r2SCAN predicts that YNiIn2 [Cmcm] has a bulk resistivity at room temperature of 23.0 μΩ-cm.

r²SCAN with spin–orbit coupling predicts that electrons in the conduction band of Ba2SrIn2As4 [C2/m, No. 12] (remark: The undoped crystal's own electrons and holes change the coefficient by 10 μV/K or more up to 10¹⁸ per cm³ at 600 K and up to 10¹⁹ at 900 K, and the second set's often at heavier doping and lower temperature too. Those values hang on the gap, and on giving electrons and holes the same relaxation time. r2SCAN usually makes a gap too narrow. HSE06 gives these bands a gap of 0.73 eV) has a S (300 K, doping 1e+18 cm⁻³) of -415 uV/K, a S (300 K, doping 1e+19 cm⁻³) of -234 uV/K, a S (300 K, doping 1e+20 cm⁻³) of -108 uV/K and a S (300 K, doping 1e+21 cm⁻³) of -13 uV/K.